First-principles data

[DFT (LDA)] KB6 in Pm-3m, Se substituting for B, 1 in 24: D(E) averaged from about 0.4 eV below to about 0.4 eV above EF = 0.115 states/eV per atom
[vdW-DF-C09] Hf2ScRh2In3 in Ama2, orthorhombic: D(E) averaged from about 0.4 eV below to about 0.4 eV above EF = 0.543 states/eV per atom